Simulation summary

We ran r2SCAN meta-GGA on YHfRh2 (P4/mmm) and found that its width of the hyperbolic region is 0.00 eV and its average interband ε₂ between 800 and 2500 nm is 23.
When tetragonal Ta2Co2AlSb (I-42d) is calculated with r2SCAN meta-GGA, the formation energy from the elements is -0.35 eV atom⁻¹.
We ran r2SCAN meta-GGA on monoclinic Mn3Al4Si2 (C2) and found that its volume per atom is 12.9 Å^3/atom.
When MnRhGeO6 (P42nm) is calculated with r2SCAN+U, the formation energy from the elements is -1.56 eV atom⁻¹.
We ran r2SCAN+rVV10 on triclinic C16H13ClO3S (P-1) and found that its electron band mass is 10.00 mₑ.
When tetragonal Cr4MnAl (P4/mmm) is calculated with r2SCAN meta-GGA, the modulus of rigidity is 92.0 GPa, the modulus of elasticity in tension is 201 GPa, the Poisson's ratio ν is 0.09, the mass per unit volume is 5.91 g cm⁻³, the K is 78.2 GPa and the universal anisotropy index A^U is 0.97.
When monoclinic Rb2KPb2F7 (C2/m) is calculated with r2SCAN meta-GGA, the first-neighbor distance r(Pb–F) is 2.30 Å, the first-neighbor distance r(Rb–F) is 2.70 Å and the first-neighbor distance r(K–F) is 2.81 Å.
We ran r2SCAN meta-GGA on rhombohedral TlPt(PO4)2 (R-3) and found that its Tl local moment is 0.14 μ_B and its Pt local moment is 0.11 μ_B.